| Formula | Symmetry | Theory | Remark | net magnetization [μ_B/atom] | experiment |
|---|---|---|---|---|---|
| marcasite FeTe2 | - | optB88-vdW | - | 0.00 | - |
| Heusler MnRh2Ge | Fm-3m | rev-vdW-DF2 | in its own antiferromagnetic order | 0.00 | saturation moment per atom = 1.07 μB (L2_1) |
| Mn3Al2Si3O12 | Ia-3d | r2SCAN0 | in its own antiferromagnetic order | 0.00 | - |
| orthorhombic EuF3 | - | DFT (PBE) | - | 1.50 | - |